Simulation summary

Calculations on orthorhombic ordered Cd0.4Hg0.6S0.6Se0.4 (space group Imm2) with r2SCAN+D3(BJ)-ATM yield a formation energy from the elements of -0.47 eV atom⁻¹. Calculations on the (100) surface plane of orthorhombic CuSbTe (space group Pnma) (12.8-Å-thick slab) with PBEsol yield an electron affinity χ of 4.06 eV. With r²SCAN, we obtain for Y substituting for Sr (YSr) in layered perovskite SRO214 (on 1 of 10 sublattice sites) a lattice constant a of 3.863 Å, a unit-cell parameter c of 12.65 Å, an average distance from the dopant site to its 9 nearest neighbors of 2.546 Å and a lattice volume change on a per-atom basis of -0.552 %. Calculations on neutral antisite Rh on the Cu sublattice (RhCu) (4-fold site) in rhombohedral Rh3Cu3S8 (space group R-3m) (simulation box of 28 atoms) with r²SCAN yield an average outward relaxation of the first-neighbor shell around the defect of -0.011 Å and a displacement d_max of the most displaced host atom of 0.022 Å. Calculations on Ge substituting for P (GeP) in trigonal ordered Ga0.5Al0.5P0.5As0.5 (space group P3m1) (on 1 of 9 sublattice sites) with r²SCAN yield a lattice constant a of 3.936 Å, a unit-cell parameter c of 6.484 Å, an average distance from the dopant site to its 4 nearest neighbors of 2.419 Å and a lattice volume change on a per-atom basis of 0.805 %. With LDA, we obtain for Mn2As (space group F-43m) (remark: doubtful: it includes the strain energy of another functional's geometry) a formation energy from the elements of -0.08 eV atom⁻¹. With r2SCAN+D3(BJ), we obtain for a two-dimensional crystal of monoclinic BiInSb2Se6 (space group Cm) (number of layers: 2) an effective mass of electrons of 0.16 m₀. With PET-OMat-S (machine-learned potential), we obtain for Co substituting for Ni (CoNi) (site 2 of 3) in tetragonal Ni6Sb (space group P4/mmm) (on 1 of 24 sublattice sites) a ΔE_sub of -0.03 eV.